DFT results

When Ca2MgPt3 (#166) is calculated with r2SCAN meta-GGA, the wavelength (dip in reflectance) is 460 nm and the reflectance (dip in reflectance) is 44 %.